Computed values

With a collision-limit estimate on ωB97M(2)//PBE0-D3(BJ), we obtain for the gas-phase reaction Sn(NMe2)2(OiPr)2 → Sn(NMe2)(OiPr)2 + NMe2 (remark: not checked against measurements) a log10 of the upper-bound first-order rate constant (s⁻¹) in the high-pressure limit at 200 °C of -6.7, a log10 of the upper-bound first-order rate constant (s⁻¹) in the high-pressure limit at 300 °C of -1.8 and a log10 of the upper-bound first-order rate constant (s⁻¹) in the high-pressure limit at 400 °C of 1.5.